With PBE, we obtain for Pd3AuInSn intermetallic (P3m1, No. 156) a formation energy of -0.43 eV/atom.
Calculations on HgNSe3 (C2/m, No. 12) with vdW-DF-cx yield a density of states within about 0.2 eV of the Fermi level of 0.351 states/eV per atom.
Calculations on WMoO6 (P21) with PBE yield a theoretical smallest direct gap of 1.270 eV.
Calculations on L12 Ir3Pa (biaxially strained by +2.4% in the (001) plane, cell otherwise fixed) with WC yield a density of states within about 0.2 eV of the Fermi level of 0.521 states/eV per atom and a mean Fermi velocity of 5.791 10⁵ m/s.
With PBE, we obtain for AlInAsP (Pmm2, No. 25) a volume of 24.8 Å³/atom.
With PET-MAD-S 1.6 (machine-learned potential), we obtain for osmium ruthenium arsenide (OsRuAs4) (P2/m, No. 10) a shear modulus (Hill average) of 120.7 GPa, a Young's modulus (Hill average) of 287.0 GPa, a Poisson's ratio (Hill average) of 0.189, a longitudinal speed of sound in a polycrystal of 5.736 km/s, a transverse speed of sound in a polycrystal of 3.554 km/s and an elastic Debye temperature of 452.7 K.
Calculations on WO3 (P4/nmm) with GW (G₀W₀@PBE) yield a theoretical band gap of 1.12 eV. Measurements on WO3 (P21/c) find a band gap of 2.7 eV.
Calculations on GeSi7C8 (P3m1, No. 156) (uniaxial strain ε = +1% along [0001]) with r2SCAN+rVV10 yield an electron effective mass of 0.35 m_e.